r2SCAN gives VAl12 (space group Im-3) a density of states within about 0.4 eV of the Fermi energy of 0.491 states/eV per atom.
EAM (force field) predicts that Ta3FePd (space group Cmme) has a Hill-averaged shear modulus GH of 47.72 GPa, a polycrystalline Young's modulus (Hill) of 130.9 GPa, a Poisson's ratio (Voigt–Reuss–Hill average) of 0.371, a polycrystalline P-wave velocity of 4.024 km s⁻¹, a transverse sound velocity vt of the polycrystalline aggregate of 1.819 km s⁻¹ and a θD^el of 241.2 K.
PBEsol predicts that LiVOsSn (space group F-43m) (on the lattice of LiNbOsSn) has a Hill-averaged shear modulus GH of 41.58 GPa, a polycrystalline Young's modulus (Hill) of 112.5 GPa, an elastic stiffness coefficient c11 of 181.0 GPa, an elastic stiffness coefficient c12 of 100.9 GPa and an elastic stiffness coefficient c44 of 42.64 GPa.
SevenNet-l3i5 (machine-learned potential) predicts that Cu7Au2 (space group P-31m) (remark: without LO-TO splitting) has an ω_max(Γ) of 239 cm⁻¹.
HSE06+D3 predicts that SiSeS (space group Pbcm) (Pbcm order with 33% unlike pairs) has a volume per atom of 28 Å³ per atom.
r2SCAN gives PbGe7SeTe7 (space group Cm) a volume per atom of 29 Å³ per atom.
HSE06 gives Sc3CP (space group Cmcm) a volume per atom of 17 Å³ per atom.
HSE06 gives Al4BP5 (space group I-4m2) a calculated band gap Eg of 1.8 eV.